DFT results

formula, symmetry, case, functional, result
WHfCaO6, P-31c, for T = 300 K, r²SCAN, κ-weighted median phonon group velocity for transport along the most conductive direction 2.3 km/s; κ-weighted median phonon lifetime for transport along the most conductive direction 9.0 ps
SnCuLa3Se7, P63, -, r²SCAN, hole Fröhlich polaron binding energy 36 meV; electron Fröhlich polaron binding energy 30 meV
BiIn2GaS6, P21/m, at 300 K, r²SCAN+rVV10, κ-weighted median phonon group velocity for transport along the least conductive direction 1.5 km/s; median lifetime of heat-carrying phonons along the direction of lowest thermal conductivity 37 ps
SnAg2CaS4, I-42m, -, r²SCAN with spin–orbit coupling, undoped Seebeck coefficient α at 900 K (scattering rate ∝ DOS) -764 μV/K
InPt2Zr2Sb, I-42d, for T = 300 K, r²SCAN, median mean free path (MFP) of heat-conducting phonons 71 nm; v_median of heat-carrying phonons 2.3 km/s; median lifetime of the phonons responsible for heat conduction 29 ps
indium orthoniobate, Pnc2, for T = 600 K, r²SCAN, κ_lat 4.4 W/m-K; κ_L (isotopically pure) 4.4 W/m-K; lattice thermal conductivity κ_L for 100 nm grains 3.4 W/m-K; lattice thermal diffusivity 1.4 mm²/s; C_V/V 3.15 MJ/(m³ K); heat-capacity-weighted anharmonic phonon linewidth as a percentage of frequency 3.8
MnBaP2S8, P-3, for T = 600 K, r²SCAN, phonon frequency below which 50% of the heat is carried for a grain size of 100 nm 51 cm-1; phonon frequency below which 90% of the heat is carried for a grain size of 100 nm 220 cm-1
C10H12O14Y2, P-1, -, r²SCAN and r²SCAN+rVV10, ε_inf 2.67; ε_0 − ε_∞ 2.81; refr. index 1.63; Δn 0.085; optical reflectivity at photon energies below E_g 0.058; electronic polarizability α_e 30.9 Å³ per formula unit